We ran r2SCAN+rVV10 on ilmenite-type MnMgO3 and found that its net spin moment is 0.00 μ_B/atom.
When SnCoU (#189) is calculated with r²SCAN, the bulk modulus K is 108 GPa.
We ran r²SCAN on GaRh3Ho2 (#164) and found that its net transport spin polarization along the majority-spin direction is 0.00 %, its minimum plasma frequency over all directions is 2.91 eV, its largest principal plasma frequency is 3.11 eV, its ρ0λ is 29.1 10⁻¹⁶ Ω m², its resistivity times electron mean free path along the axis where the product is smallest is 27.8 10⁻¹⁶ Ω m² and its ρλ along the worst axis is 29.7 10⁻¹⁶ Ω m².
We ran r²SCAN on Sc4N3 (#12) and found that its average volume per atom is 13.2 A^3/atom.
We ran GGA-PBEsol on Bi8AlGa7 (#216) and found that its bulk modulus K is 42 GPa.
When the B(i) defect in Ni4CaSi (#65) is calculated with r²SCAN, the binding energy of an extra boron atom to the host lattice is -0.56 eV, the lattice volume expansion due to a single boron interstitial is 12.1 Å^3 and the difference in total cell magnetic moment (with minus without one interstitial B atom) is 0.00 μB.
When Na3Ba9Pd2 (P-3m1) is calculated with r²SCAN, the average volume per atom is 54.0 A^3/atom.
When FeMn3 (#47) is calculated with r²SCAN, the degree of elongation of the equilibrium particle shape is 1.03, the flatness of the crystal's equilibrium form is 1.03, the fraction of the Wulff shape covered by the predominant {hkl} family is 26 %, the mean surface energy of the equilibrium morphology is 1.887 J m-2, the formation energy of a 5 nm nanoparticle is 0.236 eV per atom and the equilibrium morphology sphericity is 0.95.